Simulation summary

According to HSE, the point defect H_i in ordered Ga0.5Al0.5Sb (space group P-4m2) (ordered alloy) (remark: a lower state may be missing; spin-orbit coupling matters here, and is left out) has a (+/−) level relative to the valence band maximum of 0.50 eV and a (+/−) level's depth below the conduction band minimum of 0.59 eV.

According to TASK, O-site C near the a-HfO2/a-In3GaZn2O8 interface (z = 0.5 Å into amorphous In3GaZn2O8, with z = 0 at interface 1) (remark: one site in one model; shallow levels aren't counted; the defect moves or rebonds away from this site; includes a wider rearrangement of the stack) has a stable charge state at the a-In3GaZn2O8 VBM of 6 e and a stable charge state with the Fermi level at the conduction band minimum of a-In3GaZn2O8 of -2 e.

At the HSE06 on r2SCAN geometries level, an O atom (neighbours Ga at 1.87 Å (which has 4 O), Ga at 1.91 Å (4 O), Ga at 2.01 Å (4 O); 2.73 Å from the defect) at an O vacancy with one H 2.6 Å away (charge 0; as H on metal; the missing O was bonded to 1 Ga and 3 Zn; the metals nearest to the vacant site are Ga at 2.0 Å, Zn at 2.3 Å, Zn at 2.6 Å, Zn at 2.8 Å and Zn at 3.3 Å) in a-InGaZnO4 (low density, 5.53 g/cc) (remark: not checked against measurements; a learned potential made the glass; the structure isn't a minimum in HSE06; it may ionize in a larger cell; this form is never the stable one in HSE06) shows a Fermi contact coupling A_iso of ¹⁷O of -86.8 MHz, a principal value of A(¹⁷O) with the smallest magnitude of -80.2 MHz, a principal ¹⁷O hyperfine coupling constant of intermediate magnitude of -80.4 MHz and a ¹⁷O hyperfine principal value (largest in magnitude) of -99.7 MHz.

According to LDA on r2SCAN+rVV10 geometries, the 6-cation-layer free-standing (0001) slab of hexagonal wurtzite GaN (P63mc) ((2×2) cell, NH2⁻(ads) on the (+) face, H⁺(ads) on the (−) face, 2 of each per 35 Å²) (remark: not checked against measurements; unsure, as the film's gap is nearly or fully closed in r2SCAN+rVV10; sensitive to the arrangement of H) has a vacuum level difference between the polar faces (positive minus negative) of -3.06 eV.

According to r2SCAN+rVV10//rev-vdW-DF2, the reaction Rh(acac)(cod)* → Rh(acac)* + cod* on Rh(111) precovered with 5.1 H per nm² (1.57 nm² cell, acac: acetylacetonate, cod: 1,5-cyclooctadiene) (remark: the same calculation in rev-vdW-DF2 missed its lab check on clean surfaces' barriers; the clean surface's value is doubtful; only an estimate, as no saddle converged; the slab's lower magnetic state isn't used; it binds differently on the clean surface) has a ΔΔE_TS (covered − clean, each vs. gas phase) of 0.77 eV.

At the r²SCAN level, an In atom (bonded to 6 O; 2.31 Å from the defect) at an O vacancy (charge +2; the missing O was bonded to 4 In; nearest metals In at 2.0 Å, In at 2.3 Å, In at 2.5 Å, In at 2.6 Å and In at 3.1 Å) in amorphous In-Ga-Zn oxide (In:Ga:Zn = 4:1:1) (remark: not checked against measurements; a learned potential made the glass; includes a lasting rearrangement of the glass; without the cell's charged background, about 0.2 eV higher per unit of positive charge; with the core hole its sign may differ) shows a ΔEB(In 1s, initial state) with respect to the pristine-film In average of -0.14 eV and an initial-state ΔBE(In 1s) vs. the same atom without the defect of 0.28 eV.

At the PBEsol ΔSCF on r2SCAN+rVV10 geometries level, a C atom (bonded to 3 H and C; 2.7 Å above the adsorbate-free surface's top heavy atom) of intact adsorbed AlEt3 on pristine GaAs(110) (areal coverage of 0.74 per square nanometer) (remark: not checked against measurements; partly dissociated, with a bond stretched by over 18%) shows a C 1s BE shift from gas-phase Et3Al (reference atom: C bonded to 3 H and C) of -0.46 eV.

At the r2SCAN-D4/SMD//B3LYP-D4 level, aqueous acid attack by H3O⁺ on cluster-modeled low-k organosilicate (Si(CH3)(OH)2-CH3) with hydrolytic Si-C bond rupture (extra explicit H2O: 3, etchant: 1 mol/L, mechanism: dissociative) (remark: this method missed its lab check; no saddle was found, so a constrained structure stands in for it; probably too high, as the hydronium must stay beside the bond) shows a ΔG of TS2 vs. separated reactants (Si–O formation, 25 °C) of 104.1 kJ/mol.

According to r²SCAN, the 18 Ga atoms in amorphous multicomponent oxide with In, Ga and Zn cations in a mole ratio of 1:1:2 (melt-quench model no. 8, without defects) (remark: not checked against measurements; a learned potential made the glass) has a standard deviation of the initial-state Ga 1s core-level shift across atoms of 0.23 eV, a minimum initial-state Ga 1s binding energy shift relative to the mean of -0.47 eV and a ΔBE_max(Ga 1s) (initial-state approximation, referenced to the site average) of 0.41 eV.

At the r²SCAN level, AlTi (space group P4/mmm) (CuAu-type (L1₀), relaxed shear in the (001)[100] slip system) (remark: run without spin, though a magnetic state lies lower at the highest stress; past the first instability in r2SCAN) shows a ρv² of the slowest elastic wave under 21% shear strain of 0.0 GPa.

According to rev-vdW-DF2//r2SCAN+rVV10, the removal of one surface atom as HfF4(g) on restructured pre-fluorinated monoclinic HfO2(-111) carrying F, following adsorption of 0.8 HF molecules per nm² (surface area of 1.31 nm² per cell) (remark: not checked against measurements; a rebuilt layer, which a real surface needn't reach; an upper bound) has a lowest removal energy found among the sites, with any ligands supplied by the surface of 2.10 eV.

According to DD-PBE0 on HSE06 geometries, Ru on Ti's site in rutile TiO2 (space group P42/mnm) (charge +3, spin 1/2, about Cs symmetry, nucleus: O with 3 Ti at 1.93 to 2.03 Å, 3.56 Å from the atom with the most spin, mean of 2 alike) has an a_iso(¹⁷O) of -1.21 MHz, an axial component of the ¹⁷O hyperfine tensor, (A∥ − A_iso)/2 of -1.97 MHz, a ¹⁷O CQ of -1.39 MHz and a Voronoi spin population of the atom of 0.010 electrons.

At the r2SCAN+rVV10 level, the band of the rock of CH2 bonded to C and three Ru (one mode per cell) at the reacting site before the step Et* + H* → C2H6 (earlier: C2H6 dissociates at a bond to H) on adsorbate-free Ru(0001) (in-plane cell area of 1.0 nm²) (remark: not checked against measurements) shows an out-of-plane IR intensity per cell of 0.1 km/mol.

At the rev-vdW-DF2 on r2SCAN+rVV10 geometries level, the reaction Si-O + NH3 → Si-NH2 + H-O of one molecule with one Si-O bond in amorphous ZrSiO4 (mean over 3 typical bonds) (remark: barely checked against measurements; a learned potential made the glass; probably about 0.2 eV too low, to judge by coupled cluster on molecules; the search is unsure in glasses with a metal; includes the molecule's move from another atom, where it may react more easily; at some sites a higher saddle may lie on the way) shows a barrier height from the molecule's lowest-energy configuration adjacent to the bond of 2.61 eV.

According to rev-vdW-DF2 on r2SCAN+rVV10 geometries, the reaction Hf-O + CH3OH → Hf-OCH3 + H-O of one molecule with one Hf-O bond in amorphous-phase HfSiO4 (at one representative 2.19 Å Hf–O bond, attacked Hf coordinated by 7 O, leaving O by 1 Si and 2 Hf at 87° and 136° to that bond) (remark: the same calculation in r2SCAN+rVV10 missed its lab check on reaction energies; a learned potential made the glass; other bonds change too; the search is unsure in glasses with a metal; the attacked bond doesn't fully break) has a reaction energy relative to the gas-phase molecule and the pristine glass (negative = exothermic) of 0.35 eV.

At the r²SCAN level, a Zn atom (bonded to 4 O; 2.72 Å from the defect) at interstitial H (charge -1; as a hydroxyl; nearest metals Zn at 2.5 Å, Ga at 2.5 Å, Zn at 2.6 Å, Zn at 2.7 Å and Zn at 3.0 Å) in amorphous gallium-zinc oxide (1:2 Ga:Zn) (remark: not checked against measurements; a learned potential made the glass; metals trap two of the electrons, and in HSE06 such forms are almost never as stable as charge +1; includes a lasting rearrangement of the glass; without the cell's charged background, about 0.2 eV higher per unit of positive charge; with the core hole its sign may differ) shows a ΔEB(Zn 1s, initial state) with respect to the pristine-film Zn average of -0.13 eV and an initial-state ΔBE(Zn 1s) vs. the same atom without the defect of 0.38 eV.

At the r2SCAN+rVV10 in VASP level, Sn_4 cluster supported on a MoSe2 monolayer (best structure from the search, no reaction with the substrate) (remark: this method missed its lab check; a much lower form may have been missed; the heaped form may be barely stable, or a saddle; the flat form isn't level) shows a binding energy per atom relative to free atoms (positive = bound) of 2.48 eV.

At the r²SCAN level, amorphous SiOₓ (x = 1.5) containing one interstitial Rh atom (in charge state +1, EF = (E_VBM + E_CBM)/2, averaged over the most favourable site per cell) (remark: not checked against measurements; the glass is a bond-switching model; the glass settled further in some cells) shows a solution energy relative to bulk Rh of 1.79 eV and a dissolution energy with respect to a free Rh atom of -3.62 eV.

At the rev-vdW-DF2//r2SCAN+rVV10 level, the reaction Ga(NH2)3* → Ga vacancy + Ga(NH2)3(g) at a top Ga atom (originally bonded to 5 F) on GaF3(01-12) at its fivefold site (2.01 nm² cell) (remark: not checked against measurements) shows a desorption energy (E_des) of the etch product of 5.35 eV.

According to GGA-PBEsol, polar orthorhombic (Pca21) HfO2 with Gd on 6.25% of the cation sites and compensating vacancies on 1.56% of the O sites (Hf30Gd2O63 SQS (one configuration), (001) film strained biaxially by 0%, collective polarization reversal, o-t-o path) (remark: the same calculation in r2SCAN+rVV10 missed its lab check; real films switch at far lower fields) has a theoretical intrinsic coercivity from the steepest slope of the polarization-reversal path, forward of 14.1 MV/cm and an intrinsic coercive field for backward switching, from the steepest slope of the energy path of 11.7 MV/cm.

According to LAK on r2SCAN geometries, cubic SrTiO3 (Pm-3m) with Hf on 6.25% of the Ti sites (1.0×10²¹ cm⁻³) (periodic array of neutral dopants, at the undoped r2SCAN lattice, no spin-orbit coupling) (remark: not checked against measurements; forms that distort the whole host were lower) has a ΔE of the lowest split CBM level (doped minus undoped) of 0.041 eV, a Bloch spectral weight of the lowest-lying level of the split CB edge of 86 %, a doping-induced shift of the second-lowest level of the split conduction band edge of 0.272 eV and a spectral weight of the second-lowest sublevel of the split CBM of 13 %.

At the r2SCAN+rVV10 level, SiMe4 adsorbed on bare bixbyite Y2O3(111) (molecular adsorption, coverage 0.52 nm⁻²) shows a shortest bond from adsorbate C to surface Y of 3.02 Å and a maximum change in Si–C bond length upon adsorption of 0.013 Å.

At the harmonic transition-state theory on rev-vdW-DF2 level, the reaction (Cp)* → cyclo[CCHCHCHCH]* + H* on Sc/Si-terminated ScSi(010) (axes c < a < b) (remark: this method missed its lab check on barriers) shows a log10 of the rate constant of the forward reaction in s⁻¹ at 200 °C of -2.5, a log10 of the rate constant of the forward reaction in s⁻¹ at 300 °C of 0.2, a log10 of the rate constant of the forward reaction in s⁻¹ at 400 °C of 2.0 and a log10(k_rev/s⁻¹) at 300 °C, per site at unit coverages of 3.3.

According to optB86b-vdW on r2SCAN geometries, Cr on Al's site in Ti2AlN (space group P63/mmc) (remark: not checked against measurements) has a dissolution energy of Cr with elemental bulk Cr and Al as reference states of 1.81 eV.

At the rev-vdW-DF2 level, SiI2 on Si-terminated Mo3Si(110) with 11.8 preadsorbed Si atoms per nm² (in-plane cell area 1.35 nm²) (remark: the surface itself rearranges; an adsorbed state may be short-lived) shows a minimum Si-Si bond length between adsorbate and surface of 2.38 Å and a length of the longest I-Si bond within the adsorbed species of 2.51 Å.

At the HSE level, a substitutional copper impurity at the boron site in c-boron arsenide (spin magnetic moments of 2 and 1 μB in charge states 0 and -1, respectively) (remark: the spin is unsure; the carrier changes its orbital on the way; from an extrapolated curve; such barriers missed their lab check, and real ones can be far lower) shows a classical h⁺ capture barrier (CCD curve crossing, q_initial = -1) of 0.28 eV.

According to RPBE-D3//r2SCAN+rVV10, HBr adsorbed on AlN(0001), with three F for every four top Al atoms (coverage 1.00 per nm², reacted: split into Br (on Al) and H (on F), 1 Br-H bond opened) (remark: not checked against measurements; the slab has an unscreened polarization field; other products may be lower) has a reactive adsorption energy from the gas (negative if exothermic) of -1.20 eV.

At the transition-state theory with Eckart tunneling on r2SCAN-D4//ωB97X-D3(BJ) level, the gas-phase protolysis SiH2Cl2 + CH3SH → SiH2ClSCH3 + HCl (remark: the same calculation in ωB97M-V missed its lab check on rates; part of the path wasn't followed, so the barrier may be higher) shows a log10(k∞/cm³ molecule⁻¹ s⁻¹) at 100 °C of -25.5, a log10(k∞/cm³ molecule⁻¹ s⁻¹) at 200 °C of -23.1, a log10(k∞/cm³ molecule⁻¹ s⁻¹) at 300 °C of -21.5 and a log10(k∞/cm³ molecule⁻¹ s⁻¹) at 400 °C of -20.4.

According to r2SCAN-D4/SMD//B3LYP-D4 with no outer waters, the aqueous conversion of [Pt(C2H7NO)2]²⁺ (square planar, singlet, ligand bound by 2 alcohol OH and 2 amine N, protonated at coordinated alcohol O ×2) to [Pt(C2H7NO)2(H2O)2]²⁺ (square planar, singlet, ligand bound by 2 amine N, protonated at alcohol O ×2) (balanced by liquid water; ligand, in any protonation state: ethanolamine) (remark: not checked against measurements) has a standard Gibbs free energy change at 25 °C of 14.8 kJ/mol.

At the r²SCAN level, interstitial F next to interstitial F in CaF2 (space group Fm-3m) (in its lowest form at each charge) (remark: the spin is unsure; the supercell may bias an open shell's anisotropy; not checked against measurements) shows a lowest eigenvalue of the elastic dipole tensor in charge state +1, with the Fermi level at the VBM (positive for lattice expansion) of 8.4 eV, a middle eigenvalue of the elastic dipole tensor, charge state +1, EF at the valence band maximum (positive for lattice expansion) of 10.7 eV and an elastic dipole tensor, max. principal value (q = +1, EF at VBM, > 0 for expansion) of 11.1 eV.

According to PBE0-D3(BJ)/SMD//B3LYP-D4, Nb–N bond cleavage in NbO(OH)2-NHNbO(OH)2 (a cluster model of an oxidized niobium nitride surface) by HF2⁻ in aqueous solution (microsolvated by 3 extra waters, 1 mol/L etchant, metal binds the entering ligand first) (remark: this method missed its lab check; includes the metal's uptake of water; the metal may hold too few waters; forms with a further bridge, which can be much lower, were left out) has a Gibbs free energy of the reactant complex relative to the separated reactants at 25 °C of -61.6 kJ/mol, a Gibbs free energy of the first transition state (Nb-F bond formation) relative to the separated reactants at 25 °C of -37.4 kJ/mol, a G(INT2) − G(separated reactants) at 25 °C (bond intact, new non-aqua ligand on the metal) of -102.5 kJ/mol and a ΔG of the product complex vs. separated reactants (25 °C) of -149.8 kJ/mol.

According to HSE, the Y_Al-C_O associate in α-Al2O3 (charge 0, spin 1, about C1 symmetry, nucleus: O with 4 Al at 1.85 to 1.99 Å, 2.63 Å from the atom with the most spin) has an atomic p spin population ρp (PAW sphere) of 0.037 electrons.